Crystal  Symmetry  System  Method  Remark  Result  expt.
AuAg  Pmmn  (010) surface, 6.1 Å film  PBE+D3(BJ)  -  density of states within about 0.2 eV of the Fermi energy 0.350 states/eV per atom  -
TaNb2CN2 (010) surface  Immm  6.6 Å film  DFT-PBE  doubtful: it includes the strain energy of another functional's geometry  E_surf 1.35 J m-2  -
alpha-V2O5 (010) surface  Pmmn  5.8 Å film  DFT-PBEsol  -  ionisation energy 6.61 eV  -
Al2Cu  P-3m1  neutral N interstitial, 27-atom cell, Cu-rich  DFT-PBEsol  doubtful  ΔE_f -0.01 eV  -
ordered TiGe0.5Si1.5 (001) surface  P2/c  6.4 Å film  DFT-PBEsol  -  electron work function 3.95 eV  -
fluorite-type PtAl2 (111) surface  -  10.2 Å film  PW91  doubtful  density of states within about 0.2 eV of the Fermi energy 0.400 states/eV per atom  -
bronze-phase TiO2  -  -  DFT-PBE  -  calculated bandgap energy 2.80 eV  band gap = 3.0 eV (TiO2 (B), n-type)
Cr  Im-3m  (001) surface, 9.9 Å film  DFT-PBEsol  doubtful  electron work function 4.18 eV  Cr (Im-3m): work function = 4.6 eV (clean surface)
MnNi3Al4  P4/mmm  -  MACE-MPA-0 (machine-learned potential)  -  compression modulus 142 GPa  -
diamond cubic Si (110) surface  Fd-3m  15.5 Å film, hydrogen-capped  DFT-PBEsol  -  electron affinity (EA) 3.84 eV  -
Mg2HgZn2Te5  R3m  (11-20) surface, 4.5 Å film  DFT-PBE  -  ionisation energy 5.55 eV  -
KMgAs  P4/nmm  V(K)^×, 24-atom cell, from the pure elements  PET-OMat-S (machine-learned potential)  -  ΔE_f 1.32 eV  -
NiAs-type IrSn (10-10) surface  P6_3/mmc  13.8 Å film  DFT-PBEsol  -  average nearest-neighbor distance 2.654 Å; slab thickness between the outermost nuclei 12.02 Å; minimum distance between any two atoms 2.613 Å  -
ordered Ge0.5Si0.5O2 (001) surface  P2/c  7.0 Å film  DFT-PBEsol  -  electron affinity (EA) 4.20 eV  -
ordered In0.5Ga0.5S0.5Se0.5  R3m  two-dimensional crystal, 2 layers  optB86b-vdW  doubtful  electron affinity (EA) 4.26 eV  -
HfZrCN  R3m  V(N)^×, 28-atom cell  DFT-PBEsol  -  average outward displacement of the defect's nearest neighbors 0.064 Å; maximum displacement of a host atom from its unrelaxed position 0.069 Å  -
MoCo2B4  Immm  -  DFT (r2SCAN)  -  density of states within about 0.2 eV of the Fermi energy 0.263 states/eV per atom  -
rocksalt RbI  -  V(Rb)^×, 32-atom cell, I-rich  MACE-MPA-0 (machine-learned potential)  -  ΔE_f -0.86 eV  -
ordered HfS0.5Se1.5  P-3m1  two-dimensional crystal, 1 layer  r2SCAN+D3(BJ)  -  electron affinity (EA) 5.00 eV  -
zinc-blende CdS  F-43m  (110) surface, 10.5 Å film  PBE+D3(BJ)  doubtful: it includes the strain energy of another functional's geometry  E_surf 0.54 J m-2  -
WGeSi  -  (100) film, about 8 Å thick  DFT-PBE  -  electron work function 4.86 eV  -
Ni3Bi4  C2/m  -  DFT-PBE  -  minimum distance between any two atoms 2.712 Å  -
InGa5N6 (10-10) surface  P31m  4.9 Å film  PET-OMat-S (machine-learned potential)  -  E_surf 1.62 J m-2  -
β-LuAlB4  -  -  DFT (LDA)  doubtful: it includes the strain energy of another functional's geometry  formation enthalpy -0.53 eV/atom  -